{"formula": "non-crystalline In-Ga oxide of metal composition In:Ga = 2:1", "case": "Ga atom (bonded to 4 O; 3.90 Å from the defect) at interstitial H (charge -1; as a hydroxyl; nearest metals Ga at 2.4 Å, In at 2.6 Å, Ga at 2.8 Å, In at 3.0 Å and In at 3.1 Å)", "xc": "r²SCAN", "remark": "not checked against measurements; a learned potential made the glass; metals trap two of the electrons, and in HSE06 such forms are almost never as stable as charge +1; without the cell's charged background, about 0.2 eV higher per unit of positive charge; with the core hole its sign may differ", "Ga 1s BE shift (initial state only) vs. mean Ga BE of the defect-free film [eV]": -0.28, "Ga 1s binding energy shift in the initial-state approximation, relative to the same atom without the defect [eV]": -0.11}
{"formula": "amorphous In-Ga-Zn oxide (In:Ga:Zn = 3:2:1)", "case": "Ga atom (bonded to 4 O; 3.51 Å from the defect) at an O vacancy holding one H (charge +1; as H on metal; the missing O was bonded to 1 In, 2 Ga and 1 Zn; nearest metals Ga at 1.9 Å, In at 2.4 Å, Zn at 2.5 Å, Ga at 2.6 Å and Ga at 3.5 Å)", "xc": "r²SCAN", "remark": "not checked against measurements; a learned potential made the glass; without the cell's charged background, about 0.2 eV higher per unit of positive charge; with the core hole its sign may differ", "Ga 1s BE shift (initial state only) vs. mean Ga BE of the defect-free film [eV]": 0.33, "Ga 1s binding energy shift in the initial-state approximation, relative to the same atom without the defect [eV]": 0.20}
{"formula": "reduced-density amorphous InGaZnO4 (ρ = 5.53 g cm⁻³)", "case": "Ga atom (with a share of the trapped electrons; neighbours O at 1.87, 1.87 and 2.04 Å; nearest metal Zn at 2.40 Å; 1.45 Å from the defect) at an O vacancy with one H 2.7 Å away (charge -1; as H on metal; the missing O was bonded to 1 Ga and 2 Zn; the metals nearest to the vacant site are Ga at 1.4 Å, Zn at 1.8 Å, Ga at 2.9 Å, Zn at 3.4 Å and Ga at 3.7 Å)", "xc": "r²SCAN", "remark": "not checked against measurements; a learned potential made the glass; metals trap two of the electrons, and in HSE06 such forms are almost never as stable as charge +1; without the cell's charged background, about 0.2 eV higher per unit of positive charge; with the core hole its sign may differ", "Ga 1s BE shift (initial state only) vs. mean Ga BE of the defect-free film [eV]": -0.35, "Ga 1s binding energy shift in the initial-state approximation, relative to the same atom without the defect [eV]": -0.20}
{"formula": "amorphous In-Ga-Zn oxide (In:Ga:Zn = 2:3:1)", "case": "Ga atom (bonded to 4 O; 2.34 Å from the defect) at interstitial H (charge -1; as H on metal; nearest metals In at 1.8 Å, Zn at 1.9 Å, Ga at 2.3 Å, In at 2.6 Å and In at 3.5 Å)", "xc": "r²SCAN", "remark": "not checked against measurements; a learned potential made the glass; usually not the lowest form at this charge; includes a lasting rearrangement of the glass; without the cell's charged background, about 0.2 eV higher per unit of positive charge; with the core hole its sign may differ", "Ga 1s BE shift (initial state only) vs. mean Ga BE of the defect-free film [eV]": -0.13, "Ga 1s binding energy shift in the initial-state approximation, relative to the same atom without the defect [eV]": -0.37}
{"formula": "am-Ga2O3", "case": "Ga atom (bonded to 4 O; 3.25 Å from the defect) at an O vacancy holding two H (charge +2; as one H on metal and a hydroxyl; the missing O was bonded to 3 Ga; nearest metals Ga at 1.8 Å, Ga at 1.8 Å, Ga at 2.3 Å, Ga at 2.9 Å and Ga at 3.3 Å)", "xc": "r²SCAN", "remark": "not checked against measurements; a learned potential made the glass; without the cell's charged background, about 0.2 eV higher per unit of positive charge; with the core hole its sign may differ", "Ga 1s BE shift (initial state only) vs. mean Ga BE of the defect-free film [eV]": -0.25, "Ga 1s binding energy shift in the initial-state approximation, relative to the same atom without the defect [eV]": 0.07}
{"formula": "non-crystalline Ga-Zn oxide of metal composition Ga:Zn = 1:1", "case": "Ga atom (bonded to 4 O; 3.17 Å from the defect) at interstitial H (charge +1; as a hydroxyl; nearest metals Zn at 2.2 Å, Zn at 2.5 Å, Ga at 2.7 Å, Zn at 2.7 Å and Ga at 2.8 Å)", "xc": "r²SCAN", "remark": "not checked against measurements; a learned potential made the glass; includes a lasting rearrangement of the glass; without the cell's charged background, about 0.2 eV higher per unit of positive charge; with the core hole its sign may differ", "Ga 1s BE shift (initial state only) vs. mean Ga BE of the defect-free film [eV]": 0.40, "Ga 1s binding energy shift in the initial-state approximation, relative to the same atom without the defect [eV]": 0.04}
{"formula": "amorphous In-Ga oxide (In:Ga = 1:5)", "case": "Ga atom (bonded to 5 O; 3.71 Å from the defect) at interstitial H (charge -1; as a hydroxyl; nearest metals Ga at 2.3 Å, Ga at 2.5 Å, Ga at 2.6 Å, Ga at 2.7 Å and Ga at 2.7 Å)", "xc": "r²SCAN", "remark": "not checked against measurements; a learned potential made the glass; metals trap two of the electrons, and in HSE06 such forms are almost never as stable as charge +1; includes a lasting rearrangement of the glass; without the cell's charged background, about 0.2 eV higher per unit of positive charge; with the core hole its sign may differ", "Ga 1s BE shift (initial state only) vs. mean Ga BE of the defect-free film [eV]": 0.26, "Ga 1s binding energy shift in the initial-state approximation, relative to the same atom without the defect [eV]": 0.16}
{"formula": "non-crystalline Ga-Zn oxide of metal composition Ga:Zn = 2:1", "case": "Ga atom (bonded to 4 O; 3.17 Å from the defect) at an O vacancy holding one H (charge -1; as H on metal; the missing O was bonded to 2 Ga and 1 Zn; nearest metals Zn at 1.8 Å, Ga at 1.8 Å, Ga at 2.4 Å, Ga at 3.0 Å and Ga at 3.2 Å)", "xc": "r²SCAN", "remark": "not checked against measurements; a learned potential made the glass; it may ionize in a larger cell; metals trap two of the electrons; without the cell's charged background, about 0.2 eV higher per unit of positive charge; with the core hole its sign may differ", "Ga 1s BE shift (initial state only) vs. mean Ga BE of the defect-free film [eV]": 0.36, "Ga 1s binding energy shift in the initial-state approximation, relative to the same atom without the defect [eV]": -0.04}
{"formula": "amorphous In-Ga oxide (In:Ga = 1:2)", "case": "Ga atom (bonded to 4 O; to 5 O without the defect; 3.36 Å from the defect) at an O vacancy (charge 0; the missing O was bonded to 3 Ga; nearest metals Ga at 1.5 Å, Ga at 1.6 Å, Ga at 2.6 Å, In at 3.1 Å and Ga at 3.4 Å)", "xc": "r²SCAN", "remark": "not checked against measurements; a learned potential made the glass; with the core hole its sign may differ", "Ga 1s BE shift (initial state only) vs. mean Ga BE of the defect-free film [eV]": -0.38, "Ga 1s binding energy shift in the initial-state approximation, relative to the same atom without the defect [eV]": -0.12}
{"formula": "non-crystalline Ga-Zn oxide of metal composition Ga:Zn = 5:1", "case": "Ga atom (bonded to 5 O; 3.68 Å from the defect) at interstitial H (charge -1; as H on metal; nearest metals Ga at 1.6 Å, Ga at 2.1 Å, Ga at 2.5 Å, Ga at 3.0 Å and Ga at 3.7 Å)", "xc": "r²SCAN", "remark": "not checked against measurements; a learned potential made the glass; usually not the lowest form at this charge; includes a lasting rearrangement of the glass; without the cell's charged background, about 0.2 eV higher per unit of positive charge; with the core hole its sign may differ", "Ga 1s BE shift (initial state only) vs. mean Ga BE of the defect-free film [eV]": -0.10, "Ga 1s binding energy shift in the initial-state approximation, relative to the same atom without the defect [eV]": -0.14}
{"formula": "amorphous In-Ga-Zn-O (In:Ga:Zn = 1:3:6)", "case": "Ga atom (bonded to 4 O; 2.93 Å from the defect) at an O vacancy holding one H (charge +1; as H on metal; the missing O was bonded to 1 Ga and 3 Zn; nearest metals Zn at 1.8 Å, Zn at 1.8 Å, Zn at 2.7 Å, Zn at 2.9 Å and Ga at 2.9 Å)", "xc": "r²SCAN", "remark": "not checked against measurements; a learned potential made the glass; includes a lasting rearrangement of the glass; without the cell's charged background, about 0.2 eV higher per unit of positive charge; with the core hole its sign may differ", "Ga 1s BE shift (initial state only) vs. mean Ga BE of the defect-free film [eV]": -0.25, "Ga 1s binding energy shift in the initial-state approximation, relative to the same atom without the defect [eV]": -0.05}
{"formula": "amorphous In-Ga-Zn-O (In:Ga:Zn = 1:4:1)", "case": "Ga atom (bonded to 5 O; to 6 O without the defect; 2.34 Å from the defect) at an O vacancy (charge +2; the missing O was bonded to 3 Ga; nearest metals Ga at 1.6 Å, Ga at 2.3 Å, Ga at 3.0 Å, Ga at 3.2 Å and Ga at 3.3 Å)", "xc": "r²SCAN", "remark": "not checked against measurements; a learned potential made the glass; includes a lasting rearrangement of the glass; without the cell's charged background, about 0.2 eV higher per unit of positive charge; with the core hole its sign may differ", "Ga 1s BE shift (initial state only) vs. mean Ga BE of the defect-free film [eV]": -0.20, "Ga 1s binding energy shift in the initial-state approximation, relative to the same atom without the defect [eV]": 0.35}
{"formula": "amorphous In-Ga-Zn-O (In:Ga:Zn = 2:1:2)", "case": "Ga atom (with a share of the trapped electrons; neighbours O at 1.86, 1.95 and 1.98 Å; nearest metal In at 2.62 Å; 1.84 Å from the defect) at an O vacancy holding one H (charge -1; as H on metal; the missing O was bonded to 3 In and 1 Ga; nearest metals Ga at 1.8 Å, In at 2.2 Å, In at 2.4 Å, In at 2.5 Å and Ga at 3.4 Å)", "xc": "r²SCAN", "remark": "not checked against measurements; a learned potential made the glass; it may ionize in a larger cell; metals trap two of the electrons, and in HSE06 such forms are almost never as stable as charge +1; without the cell's charged background, about 0.2 eV higher per unit of positive charge; with the core hole its sign may differ", "Ga 1s BE shift (initial state only) vs. mean Ga BE of the defect-free film [eV]": 0.34, "Ga 1s binding energy shift in the initial-state approximation, relative to the same atom without the defect [eV]": 0.22}
{"formula": "amorphous In-Ga-Zn-O (In:Ga:Zn = 2:1:3)", "case": "Ga atom (bonded to 4 O; 3.21 Å from the defect) at an O vacancy (charge +2; the missing O was bonded to 1 Ga and 3 Zn; nearest metals Zn at 2.2 Å, Ga at 2.2 Å, Zn at 2.2 Å, Zn at 2.6 Å and Ga at 3.2 Å)", "xc": "r²SCAN", "remark": "not checked against measurements; a learned potential made the glass; includes a lasting rearrangement of the glass; without the cell's charged background, about 0.2 eV higher per unit of positive charge; with the core hole its sign may differ", "Ga 1s BE shift (initial state only) vs. mean Ga BE of the defect-free film [eV]": 0.28, "Ga 1s binding energy shift in the initial-state approximation, relative to the same atom without the defect [eV]": 0.02}
{"formula": "amorphous In-Ga-Zn-O (In:Ga:Zn = 1:2:1)", "case": "Ga atom (bonded to 4 O; 3.83 Å from the defect) at an O vacancy holding two H (charge +2; as one H on metal and a hydroxyl; the missing O was bonded to 2 In, 1 Ga and 1 Zn; nearest metals Zn at 2.0 Å, In at 2.2 Å, In at 2.3 Å, Ga at 2.5 Å and In at 3.4 Å)", "xc": "r²SCAN", "remark": "not checked against measurements; a learned potential made the glass; without the cell's charged background, about 0.2 eV higher per unit of positive charge; with the core hole its sign may differ", "Ga 1s BE shift (initial state only) vs. mean Ga BE of the defect-free film [eV]": -0.44, "Ga 1s binding energy shift in the initial-state approximation, relative to the same atom without the defect [eV]": -0.24}